GFN1-xTB (tight binding) predicts that ordered W0.5Mo0.5S2 (space group Cm) (biaxially strained by -1.2% in the (100) plane) has a direction-averaged hole mass m_h (harmonic mean) of 0.790 m₀, a strain energy of 3.396 meV/atom and an average in-plane stress (tensile positive) of -2.691 GPa. DFT (PBEsol) predicts that HfSnO3 (space group Pm-3m) has a direction-averaged hole mass m_h (harmonic mean) of 0.372 m₀, a VRH shear modulus G of 87.35 GPa, a VRH-averaged elastic modulus E of 225.9 GPa, a stiffness matrix element C11 of 360.1 GPa and a stiffness matrix element C12 of 92.76 GPa. DFT (PBEsol) gives ordered MnTe0.75Se0.25 (space group R-3m) (remark: doubtful: the gap is so narrow that the bands may be inverted) a direction-averaged hole mass m_h (harmonic mean) of 0.260 m₀. r2SCAN+D3(BJ) gives InCu2AlO4 (space group P-3m1) (remark: doubtful) a direction-averaged hole mass m_h (harmonic mean) of 3.367 m₀. DFT (PBE) gives LiCNS (space group P63mc) a direction-averaged hole mass m_h (harmonic mean) of 1.698 m₀, a VRH shear modulus G of 5.28 GPa, a VRH-averaged elastic modulus E of 14.13 GPa, a stiffness matrix element C11 of 16.05 GPa and a stiffness matrix element C12 of 9.96 GPa. DFT (PBEsol) predicts that Li8GeO6 (space group R-3) (remark: doubtful) has a direction-averaged hole mass m_h (harmonic mean) of 2.507 m₀. DFT (PBE) gives CdHgSTe (space group P2) a direction-averaged hole mass m_h (harmonic mean) of 0.545 m₀. DFT (PBE) gives Nb2TaAsO10 (space group P-4) (using the TaNb2VO10 cell parameters) (remark: doubtful) a direction-averaged hole mass m_h (harmonic mean) of 2.665 m₀.